Computed values

formula  case  functional  remark  result
substitutional zinc (Zn_Hf) near the interface in an amorphous HfO2-on-InGa3Zn2O8 stack, both layers amorphous  layer: amorphous HfO2, distance from interface 2: 5.6 Å, bonded atoms: 7 O  HISS  one site in one model; a metastable level in HSE06; the glass itself may hold the carrier; includes a wider rearrangement of the stack; involves a charge at which the stack's own anions bond to each other; not converged with the cell's size; the same calculation in HSE06 missed its lab check  (+1/0) charge transition level above the VBM of amorphous InGa3Zn2O8 0.81 eV
Ti on Ga's site near the interface of amorphous Al2O3 on amorphous InGa3Zn2O8  0.4 Å into the amorphous InGa3Zn2O8 from interface 1, at a site bonded to 4 O  HSE06  one site in one model; one charge is only metastable; the glass itself may hold the carrier  (+1/0) charge transition level above the VBM of amorphous InGa3Zn2O8 3.65 eV; separation between the amorphous InGa3Zn2O8 conduction-band edge and the +1/0 trap level, EC − Et -0.79 eV; (+1/0) charge transition level above the VBM of amorphous Al2O3 3.39 eV; separation between the amorphous Al2O3 conduction-band edge and the +1/0 trap level, EC − Et 2.05 eV